Calculated properties

Calculations on the reaction O-H* + SiH3Cl → O-SiH2Cl* + H2 on amorphous SiO2 with 4.1 OH per nm² (1.45 nm² cell, gas at 10 Pa) with transition-state theory on rev-vdW-DF2//r²SCAN+rVV10 (remark: this method missed its lab check on sticking probabilities; one patch of a glass that a learned potential made; the slab has a lower form; with estimated vibrations) yield a log10 of the first-order rate constant for reaction of the adsorbed species, in s⁻¹, at 250 °C of 0.4. Calculations on the reaction [C4H9S]* + Ru(EtCp)2 → EtCp* + [C4H9S]Ru(EtCp) (Ru(EtCp)2 = bis(ethylcyclopentadienyl)ruthenium) at a full inhibitor layer of butanethiol (bound by BuSH → C4H9S* + ½ H2; 6.1 per nm²) on clean (0001) facet of Co (A = 1.47 nm², P = 10 Pa) with transition-state theory on rev-vdW-DF2//r²SCAN+rVV10 (remark: not checked against measurements; a structure isn't fully relaxed; a surface atom is drawn up, over an unknown barrier; an inhibitor lifts off the surface, over an unknown barrier; from a constrained structure, not a true saddle; with estimated vibrations) yield a log10 of the first-order rate constant for reaction of the adsorbed species, in s⁻¹, at 250 °C of -53.8. Calculations on the reaction Hf(MeCp)2Me(OMe) → Hf(MeCp)2(OMe)* + Me* (Hf(MeCp)2Me(OMe) = methoxo(methyl)bis(methylcyclopentadienyl)hafnium) on amorphous Al2O3 surface with an OH density of 7.2 nm⁻² (A = 2.22 nm², P = 10 Pa) with transition-state theory on optB88-vdW//r²SCAN+rVV10 (remark: r2SCAN+rVV10 missed its lab check on sticking probabilities; includes a rearrangement of the surface; one patch of a glass that a learned potential made; the slab has a lower form; with estimated vibrations) yield a log10 of the first-order rate constant for reaction of the adsorbed species, in s⁻¹, at 250 °C of 2.4. With transition-state theory on optB88-vdW//r²SCAN+rVV10, we obtain for the reaction [C5H7O2]* + Mo(cht)(CO)3 → [C5H7O2]Mo(cht)(CO)2* + CO (Mo(cht)(CO)3 = tricarbonyl(cycloheptatriene)molybdenum) at a full inhibitor layer of acetylacetone (enol) (bound by Hacac → C5H7O2* + ½ H2; 2.7 per nm²) on clean (110) facet of W (A = 1.48 nm², P = 10 Pa) (remark: not checked against measurements; a spectator ligand has slipped on or left its metal; from a constrained structure, not a true saddle; with estimated vibrations) a log10 of the first-order rate constant for reaction of the adsorbed species, in s⁻¹, at 250 °C of -13.2. Calculations on the reaction O-[C3H9Si]* + MoCl5 → O-MoCl4* + [C3H9Si]Cl at a full inhibitor layer of (dimethylamino)trimethylsilane (bound by SiMe3(NMe2) + H* → SiC3H9* + C2H7N; 2.5 per nm²), less one molecule per cell, on a-Si2N2O with mixed termination (1.7 NH2 + 3.4 OH + 3.4 NH per nm²) (A = 1.18 nm², P = 10 Pa) with transition-state theory on HSE06-D3(BJ)//r²SCAN+rVV10 (remark: not checked against measurements; its edge-sharing tetrahedra may be unusually reactive; its electronic state is in doubt; one patch of a glass that a learned potential made; the slab has a lower form; with estimated vibrations) yield a log10 of the first-order rate constant for reaction of the adsorbed species, in s⁻¹, at 400 °C of -6.5. With transition-state theory on optB88-vdW//r²SCAN+rVV10, we obtain for the reaction Hf(NMe2)4 → Hf(NMe2)3* + NMe2* (Hf(NMe2)4 = tetrakis(dimethylamido)hafnium) at a full inhibitor layer of aniline (bound by aniline → C6H6N* + H*; 4.5 per nm²), less one molecule per cell, on bare TiSi2 (C54) (001) (A = 1.57 nm², P = 10 Pa) (remark: not checked against measurements; other bonds change too; the slab has a lower form; with estimated vibrations) a log10 of the first-order rate constant for reaction of the adsorbed species, in s⁻¹, at 250 °C of -9.1. Calculations on the reaction [C5H7O2]* + Hf(MeCp)2Me(OMe) → Me* + [C5H7O2]Hf(MeCp)2(OMe)* (Hf(MeCp)2Me(OMe) = methoxo(methyl)bis(methylcyclopentadienyl)hafnium) at a full inhibitor layer of acetylacetone (enol) (bound by Hacac + OH* → C5H7O2* + H2O; 3.3 per nm²), less one molecule per cell, on amorphous HfO2 surface with an OH density of 6.7 nm⁻² (A = 1.19 nm², P = 10 Pa) with transition-state theory on HSE06-D3(BJ)//r²SCAN+rVV10 (remark: not checked against measurements; one patch of a glass that a learned potential made; with estimated vibrations) yield a log10 of the first-order rate constant for reaction of the adsorbed species, in s⁻¹, at 250 °C of -12.5. With transition-state theory on optB88-vdW//r²SCAN+rVV10, we obtain for the reaction N-H* + Ru(tmm)(CO)3 → N-Ru(CO)3(tmm·H)* (Ru(tmm)(CO)3 = tricarbonyl(trimethylenemethane)ruthenium) at a full inhibitor layer of methanesulfonic acid (bound by MeSO3H + NH2* → CH3SO3* + NH3; 3.4 per nm²), less one molecule per cell, on amorphous Si3N4 with 4.3 NH2 and 4.3 NH per nm² (1.16 nm² cell, gas at 10 Pa) (remark: not checked against measurements; its edge-sharing tetrahedra may be unusually reactive; one patch of a glass that a learned potential made; the slab has a lower form; with estimated vibrations) a log10 of the first-order rate constant for reaction of the adsorbed species, in s⁻¹, at 250 °C of -5.3. With transition-state theory on optB88-vdW//r²SCAN+rVV10, we obtain for the reaction MoO2Cl2 → MoOCl2* + O* at a full inhibitor layer of acetylacetone (enol) (bound by Hacac → C5H7O2* + ½ H2; 2.5 per nm²) on bare Ru(0001) (1.57 nm² cell, gas at 10 Pa) (remark: not checked against measurements; the inhibitors move aside, over an unknown barrier; with estimated vibrations) a log10 of the first-order rate constant for reaction of the adsorbed species, in s⁻¹, at 400 °C of 9.4. Calculations on the reaction O-H* + MoCl5 → O-MoCl4* + HCl at a full inhibitor layer of (dimethylamino)trimethylsilane (bound by SiMe3(NMe2) + H* → SiC3H9* + C2H7N; 3.9 per nm²) on amorphous Ta2O5 with 4.7 OH per nm² (1.27 nm² cell, gas at 10 Pa) with transition-state theory on HSE06-D3(BJ)//r²SCAN+rVV10 (remark: not checked against measurements; a surface atom is drawn up, over an unknown barrier; from a constrained structure, not a true saddle; one patch of a glass that a learned potential made; the slab has a lower form; with estimated vibrations) yield a log10 of the first-order rate constant for reaction of the adsorbed species, in s⁻¹, at 400 °C of -19.4. With transition-state theory on optB88-vdW//r²SCAN+rVV10, we obtain for the reaction HfCp(OMe)3 → Hf(C5H5)(OMe)2* + OMe* (HfCp(OMe)3 = (cyclopentadienyl)trimethoxohafnium) on clean (110) facet of Mo (A = 1.12 nm², P = 10 Pa) (remark: r2SCAN+rVV10 missed its lab check on sticking probabilities; with estimated vibrations) a log10 of the first-order rate constant for reaction of the adsorbed species, in s⁻¹, at 250 °C of 8.6. Calculations on the reaction Ru(EtCp)2 → Ru(EtCp)* + EtCp* (Ru(EtCp)2 = bis(ethylcyclopentadienyl)ruthenium) at a full inhibitor layer of iodoethane (bound by EtI → C2H5* + I*; 2.7 per nm²) on clean (111) facet of Cu (A = 1.48 nm², P = 10 Pa) with transition-state theory on optB88-vdW//r²SCAN+rVV10 (remark: not checked against measurements; a surface atom is drawn up, over an unknown barrier; from a constrained structure, not a true saddle; with estimated vibrations) yield a log10 of the first-order rate constant for reaction of the adsorbed species, in s⁻¹, at 250 °C of -12.7. Calculations on the reaction MoCl5 → MoCl4* + Cl* at a full inhibitor layer of acetic acid (bound by AcOH + OH* → C2H3O2* + H2O; 3.8 per nm²), less one molecule per cell, on OH-terminated disordered RuO2 layer on Ru(0001) at 3.8 OH/nm², modelling native ruthenium oxide (A = 1.57 nm², P = 10 Pa) with transition-state theory on rev-vdW-DF2//r²SCAN+rVV10 (remark: not checked against measurements; its electronic state is in doubt; one patch of a glass that a learned potential made; the reference layer relaxed to a lower form; with estimated vibrations) yield a log10 of the first-order rate constant for reaction of the adsorbed species, in s⁻¹, at 400 °C of 10.0. Calculations on the reaction [C4H9S]* + Hf(NMe2)4 → NMe2* + [C4H9S]Hf(NMe2)3 (Hf(NMe2)4 = tetrakis(dimethylamido)hafnium) at a full inhibitor layer of butanethiol (bound by BuSH + OH* → C4H9S* + H2O; 5.7 per nm²), less one molecule per cell, on native oxide of Co metal (wurtzite CoO(0001) model, 5.7 bridging OH groups per nm²) (A = 1.40 nm², P = 10 Pa) with transition-state theory on optB88-vdW//r²SCAN+rVV10 (remark: not checked against measurements; from a constrained structure, not a true saddle; this method nearly closes the oxide's gap; with estimated vibrations) yield a log10 of the first-order rate constant for reaction of the adsorbed species, in s⁻¹, at 250 °C of -37.0. Calculations on the reaction O-[C5H13O2Si]* + MoO2Cl2 → O-MoOCl2(O[C5H13O2Si])* at a full inhibitor layer of trimethoxy(propyl)silane (bound by Si(nPr)(OMe)3 + H* → SiC5H13O2* + CH4O; 2.0 per nm²), less one molecule per cell, on amorphous TiO2 surface with an OH density of 4.1 nm⁻² (A = 1.46 nm², P = 10 Pa) with transition-state theory on rev-vdW-DF2//r²SCAN+rVV10 (remark: not checked against measurements; from a constrained structure, not a true saddle; one patch of a glass that a learned potential made; with estimated vibrations) yield a log10 of the first-order rate constant for reaction of the adsorbed species, in s⁻¹, at 400 °C of 5.4.